Compound & Symmetry & Case & Method & Remark & Vacuum work function [eV] \\
\hline
Mg3RhAl3Si2 & P-62m & (10-10) surface, 11.6 Å film & hybrid DFT (HSE06) & - & 3.97 \\
Mg-La-Ir-Rh compound Mg$_4$La$_2$IrRh & Amm2, no. 38 & (010) facet, thickness t = 10.4 Å & DFT (PBEsol) & - & 3.23 \\
titanium ruthenium cobalt silicide Ti$_2$RuCoSi$_2$ & Pmn2$_1$, no. 31 & (100) facet, thickness t = 5.7 Å & DFT (r2SCAN) & - & 4.50 \\
Ti-Ru-Fe compound Ti$_5$RuFe$_4$ & P4/mmm, no. 123 & (110) facet, thickness t = 4.2 Å & DFT (PBEsol) & - & 4.38 \\
NbPd2Al3 & P4/mmm & (101) surface, 8.5 Å film & hybrid DFT (HSE06) & - & 4.37 \\
gold copper silicide AuCuSi & F$\bar{4}$3m, no. 216 & (110) facet, thickness t = 10.1 Å & DFT-LDA & - & 4.94 \\
CoPtNi3Al3 & P4mm & (110) surface, 10.0 Å film & BEEF-vdW & - & 5.06 \\
Au$_6$GeBi$_2$ (0001) & P$\bar{3}$m1, no. 164 & thickness t = 17.4 Å & vdW-DF-cx & - & 4.86 \\
strontium palladium gold arsenide SrPdAuAs$_2$ & P4/nmm, no. 129 & (100) facet, thickness t = 8.9 Å & DFT (r2SCAN) & - & 4.04 \\
VNiGe & P21/m & (001) surface, 13.4 Å film & DFT (PBEsol) & - & 4.52 \\
Sc-Au-In compound ScAuIn & P$\bar{6}$2m, no. 189 & (10$\bar{1}$0) facet, thickness t = 4.4 Å & DFT (r2SCAN) & - & 4.05 \\
Ru-Co-Cu-Al compound Ru$_2$CoCuAl$_4$ & - & thin film exposing the (110) face, approximately 8 Å thick, with Ir on the outermost Al sites & DFT (r2SCAN) & doubtful & 5.26 \\
Mg4PtPdGe2 & P-6m2 & (11-20) surface, 10.9 Å film & DFT (PBEsol) & - & 4.16 \\
Y$_2$TeSe (110) & P4mm, no. 99 & thickness t = 11.6 Å & vdW-DF3-opt1 & - & 3.30 \\
Sc-Hf-Ir compound Sc$_2$HfIr$_2$ & P$\bar{3}$m1, no. 164 & (11$\bar{2}$0) facet, thickness t = 8.9 Å & DFT-LDA & - & 4.01 \\
TaPt & P4/nmm & (110) surface, 7.1 Å film & SCAN+rVV10 & - & 4.88 \\
Sr-Pd-Ga compound SrPd$_2$Ga & P6$_3$/mmc, no. 194 & (10$\bar{1}$0) facet, thickness t = 7.5 Å & DFT (r2SCAN) & - & 3.24 \\
AuCu5Sn6 & P-31m & (11-20) surface, 3.6 Å film & HISS & - & 4.44 \\
La-Zn-In compound La$_3$ZnIn$_2$ & P4/mmm, no. 123 & (110) facet, thickness t = 8.0 Å & DFT (r2SCAN) & - & 3.20 \\
Ti-Pd compound Ti$_2$Pd & - & thin film exposing the (101) face, ~12 Å thick & optPBE-vdW & - & 3.49 \\
Y$_2$SbTe (110) & P4/mmm, no. 123 & thickness t = 15.3 Å & DFT (PBEsol) & - & 3.35 \\
Y2Rh2Zn & Immm & (010) surface, 11.6 Å film & hybrid DFT (HSE06) & - & 3.34 \\
Ag$_2$SbF$_8$ (010) & C2/m, no. 12 & thickness t = 7.7 Å & hybrid DFT (HSE06) & doubtful & 7.92 \\
scandium cobalt germanide ScCo$_6$Ge$_6$ & P6/mmm, no. 191 & (10$\bar{1}$1) facet, thickness t = 11.3 Å & DFT-LDA & - & 4.86 \\
nickel gold antimonide Ni$_3$AuSb$_8$ & R$\bar{3}$, no. 148 & (0001) facet, thickness t = 10.9 Å & BEEF-vdW & - & 4.59 \\
Pd-Bi compound Pd$_2$Bi & Cmc2$_1$, no. 36 & (010) facet, thickness t = 18.2 Å & HSE03 & - & 4.37 \\
Au-Ag-In compound Au$_3$Ag$_2$In & P$\bar{6}$m2, no. 187 & (11$\bar{2}$0) facet, thickness t = 5.9 Å & hybrid DFT (HSE06) & doubtful: the cells may differ in a second way, such as a distortion that only some of them made, so their differences needn't come from the stated change & 4.52 \\
titanium chromium carbide Ti$_2$Cr$_2$C$_3$ & C2/m, no. 12 & (001) facet, thickness t = 14.4 Å & DFT (r2SCAN) & doubtful: the cells may be in different spin or electronic states, so their differences needn't come from the stated change & 3.90 \\
TiIrCoAl & P4mm & (110) surface, 8.5 Å film & DFT (r2SCAN) & - & 4.70 \\
titanium tin carbide Ti$_3$SnC & P4/mbm, no. 127 & (100) facet, thickness t = 8.9 Å & r²SCAN+SOC & - & 2.86 \\
Rh-In compound Rh$_2$In$_5$ & C2/m, no. 12 & (110) facet, thickness t = 11.1 Å & DFT (PBEsol) & - & 4.28 \\
L21 ZrCo$_2$Al (110) & - & thickness t = 6.4 Å & DFT-LDA & - & 4.41 \\